DFT results

H in place of one Al atom 4.0 Å below the Al-terminated Al3Ta(110) surface, H sits at the side of the vacancy, whose formation is included | BEEF-vdW on rescaled rev-vdW-DF2 geometries (remark: the same calculation in rev-vdW-DF2 missed its lab check on pure metals) | substitution energy (H taken from gaseous ½ H2, Al returned to solid Al): 2.00 eV
magnesium incorporated at one Si lattice site 4.4 Å beneath the Si-terminated (111) surface of TiSi2 (C54), axis convention a < b < c | r2SCAN+rVV10 on rescaled rev-vdW-DF2 geometries (remark: the same calculation in rev-vdW-DF2 missed its lab check on pure metals; the clean surface is partly reconstructed) | substitution energy (Mg taken from solid Mg, Si returned to solid Si): 1.38 eV
F in place of one Ti atom 4.2 Å below the TiN(100) surface, relaxed F position: off-site | r2SCAN+rVV10 on rescaled rev-vdW-DF2 geometries (remark: the same calculation in rev-vdW-DF2 missed its lab check on pure metals; run without spin, though it may be magnetic) | substitution energy (F taken from gaseous HF minus ½ H2, Ti returned to solid Ti): 6.00 eV
Ni(111) (FM state) with In on one Ni site 2.0 Å deep | BEEF-vdW on rescaled rev-vdW-DF2 geometries (remark: the same calculation in rev-vdW-DF2 missed its lab check on pure metals) | substitution energy (In taken from gaseous InH3 minus 3/2 H2, Ni returned to ferromagnetic solid Ni): -1.67 eV | segregation energy (from the like site 4.0 Å deep, negative if this site is favored): -0.05 eV
O in place of one Cu atom 3.5 Å below the Al-terminated θ-CuAl2(001) surface, O relaxes off the site | BEEF-vdW on rescaled rev-vdW-DF2 geometries (remark: the same calculation in rev-vdW-DF2 missed its lab check on pure metals; metastable, as the impurity lies lower away from the site) | substitution energy (O taken from gaseous H2O minus H2, Cu returned to solid Cu): 0.28 eV
Cu in place of one Ir atom 2.3 Å below the Al/Ir-terminated IrAl(110) surface | r2SCAN+rVV10 on rescaled rev-vdW-DF2 geometries (remark: the same calculation in rev-vdW-DF2 missed its lab check on pure metals) | substitution energy (Cu taken from solid Cu, Ir returned to solid Ir): 1.26 eV | segregation energy (from the like site 4.4 Å deep, negative if this site is favored): -0.42 eV
substitutional As atom in the top layer of Cu(110) | rev-vdW-DF2 (remark: this method missed its lab check on pure metals) | substitution energy (As taken from gaseous AsH3 minus 3/2 H2, Cu returned to solid Cu): -1.82 eV | segregation energy (from the like site 3.7 Å deep, negative if this site is favored): -1.32 eV
single C-for-W substitution 1.2 Å under the terminating Si plane of tetragonal WSi2(112), relaxed C position: off-site | BEEF-vdW on rescaled rev-vdW-DF2 geometries (remark: the same calculation in rev-vdW-DF2 missed its lab check on pure metals; a host atom moved far off its site; metastable, as a structure with a displaced host atom lies lower) | substitution energy (C taken from gaseous CH4 minus 2 H2, W returned to solid W): 4.71 eV
W substituting for one Ru atom in the top layer of the Al/Ru-terminated RuAl(110) surface | rev-vdW-DF2 (remark: this method missed its lab check on pure metals) | substitution energy (W taken from solid W, Ru returned to solid Ru): 0.91 eV | segregation energy (from the like site 4.2 Å deep, negative if this site is favored): -0.39 eV
one Mo atom replacing one Si atom 4.6 Å under the Si-terminated (111) face of NiSi2, relaxed Mo position: off-site | rev-vdW-DF2 (remark: this method missed its lab check on pure metals) | substitution energy (Mo taken from solid Mo, Si returned to solid Si): 0.83 eV
C substituting for one Ni atom at a depth of 0.2 Å in Al/Ni-terminated NiAl(110), relaxed C position: off-site | rev-vdW-DF2 (remark: this method missed its lab check on pure metals) | substitution energy (C taken from gaseous CH4 minus 2 H2, Ni returned to ferromagnetic solid Ni): 3.59 eV | segregation energy (from the like site 4.2 Å deep, negative if this site is favored): -0.90 eV
substitutional Cu on the Si site 3.5 Å below the Ni-terminated δ-Ni2Si(100) surface, indexed with b < a < c | BEEF-vdW on rescaled rev-vdW-DF2 geometries (remark: the same calculation in rev-vdW-DF2 missed its lab check on pure metals; the clean slab may be magnetic) | substitution energy (Cu taken from solid Cu, Si returned to solid Si): 1.63 eV
Rh on Ru's site in amorphous Ru50Zr50, mean over sites | RPBE on r2SCAN geometries (remark: not checked against measurements; a learned potential made the glass) | substitution energy (against bulk Rh and bulk Ru): -0.73 eV
W in place of one Co atom 4.1 Å below the Al/Co-terminated CoAl(110) surface | RPBE on rescaled rev-vdW-DF2 geometries (remark: the same calculation in rev-vdW-DF2 missed its lab check on pure metals) | substitution energy (W taken from solid W, Co returned to ferromagnetic solid Co): 2.86 eV
Cl in place of one Si atom 4.5 Å below the Si-terminated CoSi2(111) surface | RPBE on rescaled rev-vdW-DF2 geometries (remark: the same calculation in rev-vdW-DF2 missed its lab check on pure metals; the thin clean slab is slightly more stable with its upper planes slid) | substitution energy (Cl taken from gaseous HCl minus ½ H2, Si returned to solid Si): 3.60 eV | segregation energy (from the like site 6.1 Å deep, negative if this site is favored): -0.02 eV
one Mo atom replacing one Si atom 0.4 Å under the Si-terminated (021) face of ZrSi2, axes c < a < b, Mo relaxes off the site | RPBE on rescaled rev-vdW-DF2 geometries (remark: the same calculation in rev-vdW-DF2 missed its lab check on pure metals; a host atom moved far off its site) | substitution energy (Mo taken from solid Mo, Si returned to solid Si): 1.44 eV | segregation energy (from the like site 5.3 Å deep, negative if this site is favored): -1.03 eV
one zinc atom incorporated on the aluminum sublattice of RhAl at 4.3 Å below the Al/Rh-terminated (110) face | BEEF-vdW on rescaled rev-vdW-DF2 geometries (remark: the same calculation in rev-vdW-DF2 missed its lab check on pure metals) | substitution energy (Zn taken from solid Zn, Al returned to solid Al): 1.06 eV
Sb substituting for one Si atom in the top layer of the Ni/Si-terminated NiSi(111) surface, indexed with b < a < c | BEEF-vdW on rescaled rev-vdW-DF2 geometries (remark: the same calculation in rev-vdW-DF2 missed its lab check on pure metals) | substitution energy (Sb taken from gaseous SbH3 minus 3/2 H2, Si returned to solid Si): -2.02 eV | segregation energy (from the like site 4.9 Å deep, negative if this site is favored): -2.09 eV
substitutional N at a lattice site 2.3 Å below the stepped Ru(10-15) surface, relaxed N position: off-site | rev-vdW-DF2 (remark: this method missed its lab check on pure metals) | substitution energy (N taken from gaseous NH3 minus 3/2 H2, Ru returned to solid Ru): 2.06 eV | segregation energy (from the like site 3.9 Å deep, negative if this site is favored): -1.56 eV
C in place of one Sc atom 4.9 Å below the Al/Sc-terminated Al3Sc(111) surface, C relaxes off the site | r2SCAN+rVV10 on rescaled rev-vdW-DF2 geometries (remark: the same calculation in rev-vdW-DF2 missed its lab check on pure metals) | substitution energy (C taken from gaseous CH4 minus 2 H2, Sc returned to solid Sc): 4.94 eV
one Ru solute atom at a top-plane substitutional site of the Mo(321) stepped surface | RPBE on rescaled rev-vdW-DF2 geometries (remark: the same calculation in rev-vdW-DF2 missed its lab check on pure metals) | substitution energy (Ru taken from solid Ru, Mo returned to solid Mo): -0.27 eV | segregation energy (from the like site 4.0 Å deep, negative if this site is favored): -0.78 eV
substitutional Sb impurity at a lattice site 3.7 Å beneath the (100) surface of Rh | BEEF-vdW on rescaled rev-vdW-DF2 geometries (remark: the same calculation in rev-vdW-DF2 missed its lab check on pure metals) | substitution energy (Sb taken from gaseous SbH3 minus 3/2 H2, Rh returned to solid Rh): -1.76 eV
substitutional Si impurity at a lattice site 3.9 Å beneath the (100) surface of Pd | RPBE on rescaled rev-vdW-DF2 geometries (remark: the same calculation in rev-vdW-DF2 missed its lab check on pure metals) | substitution energy (Si taken from solid Si, Pd returned to solid Pd): -1.87 eV
Sn in place of one Pt atom 4.0 Å below the Si-terminated PtSi(011) surface, axes b < a < c | RPBE on rescaled rev-vdW-DF2 geometries (remark: the same calculation in rev-vdW-DF2 missed its lab check on pure metals; metastable, as a structure with a displaced host atom lies lower) | substitution energy (Sn taken from solid α-Sn, Pt returned to solid Pt): 3.80 eV
substitutional I impurity at a lattice site 4.6 Å beneath the (110) surface of Ta | rev-vdW-DF2 (remark: this method missed its lab check on pure metals) | substitution energy (I taken from gaseous HI minus ½ H2, Ta returned to solid Ta): 1.66 eV
W-site V in amorphous W2N, averaged over the different sites | PBEsol on r2SCAN geometries (remark: not checked against measurements; a learned potential made the glass) | substitution energy (against bulk V and bulk W): -0.57 eV
Sn in place of one Al atom 5.4 Å below the Al-terminated Al3Ti(110) surface | RPBE on rescaled rev-vdW-DF2 geometries (remark: the same calculation in rev-vdW-DF2 missed its lab check on pure metals) | substitution energy (Sn taken from solid α-Sn, Al returned to solid Al): 0.52 eV
Cu at an W site in a-W64B20N16, averaged over the different sites | RPBE on r2SCAN geometries (remark: not checked against measurements; a learned potential made the glass) | substitution energy (against bulk Cu and bulk W): 0.79 eV
Ag at an Ti site in a-Ti38B25N37, averaged over the different sites | RPBE on r2SCAN geometries (remark: not checked against measurements; a learned potential made the glass) | substitution energy (against bulk Ag and bulk Ti): 3.86 eV
Ge substituting for one Si atom in the top layer of the Co/Si-terminated CoSi(100) surface | rev-vdW-DF2 (remark: this method missed its lab check on pure metals; the clean slab may be magnetic) | substitution energy (Ge taken from solid Ge, Si returned to solid Si): 0.19 eV
Rh at an Ni site in a-Ni50Ta50, averaged over the different sites | r²SCAN (remark: not checked against measurements; a learned potential made the glass; only 2 sites gave a value) | substitution energy (against bulk Rh and bulk Ni): -0.33 eV
IrSi(011) slab with one S atom substituted at the Ir site 0.6 Å below its Si-terminated surface, b < a < c setting, S relaxes off-site | rev-vdW-DF2 (remark: this method missed its lab check on pure metals) | substitution energy (S taken from gaseous H2S minus H2, Ir returned to solid Ir): 0.06 eV